Calculated properties

Q: What does HSE06 give for Fr2Mg2Te3 (No. 12)?
A: The calculated lowest direct bandgap is 2.33 eV, the calculated SOC-corrected band gap is 2.17 eV and the calculated smallest direct gap including spin–orbit coupling (SOC) is 2.20 eV.

Q: What does HSE06 give for Ca4Bi2O (No. 11)?
A: The calculated lowest direct bandgap is 0.57 eV, the calculated SOC-corrected band gap is 0.12 eV and the calculated smallest direct gap including spin–orbit coupling (SOC) is 0.12 eV.

Task: estimate the r²SCAN+rVV10 result for K2NaVS4 (No. 31).
Answer: calculated lowest direct bandgap 1.67 eV

Q: What does HSE06 give for CePuH2Cl4 (No. 187)?
A: The calculated lowest direct bandgap is 3.45 eV.

Q: What does r²SCAN+rVV10 give for Na2ZrSn3Se6 (C2/m)?
A: The calculated lowest direct bandgap is 0.88 eV and the calculated SOC-corrected band gap is 0.77 eV.

Task: estimate the r²SCAN+rVV10 result for C17H18N2O2 (No. 2).
Answer: calculated lowest direct bandgap 3.12 eV

Task: estimate the HSE06 result for CsAg2(SeO3)2 (No. 2).
Answer: calculated lowest direct bandgap 0.79 eV

Task: estimate the r2SCAN result for Ag2PbSiS4 (No. 23).
Answer: calculated lowest direct bandgap 1.15 eV and calculated SOC-corrected band gap 0.11 eV
Measurements on Ag2PbSiS4 (orthorhombic) find a band gap of 1.87 eV.

Task: estimate the GW (G₀W₀@r²SCAN) result for beta-BaZr(PO4)2.
Answer: calculated lowest direct bandgap 7.14 eV, QP renormalization factor Z_VBM 0.79, quasi-particle pole strength at the conduction band bottom 0.83, calculated SOC-corrected band gap 7.09 eV and calculated smallest direct gap including spin–orbit coupling (SOC) 7.12 eV

Q: What does HSE06 give for BiScO3 (Pnma)?
A: The calculated lowest direct bandgap is 4.06 eV, the calculated SOC-corrected band gap is 3.62 eV and the calculated smallest direct gap including spin–orbit coupling (SOC) is 3.77 eV.

Task: estimate the HSE06 result for Ag2TeSe3 (No. 9).
Answer: calculated lowest direct bandgap 0.20 eV, calculated SOC-corrected band gap 0.06 eV and calculated smallest direct gap including spin–orbit coupling (SOC) 0.06 eV

Q: What does HSE06 give for Cs2Zn(CO3)2 (No. 166)?
A: The calculated lowest direct bandgap is 5.24 eV and the calculated SOC-corrected band gap is 5.24 eV.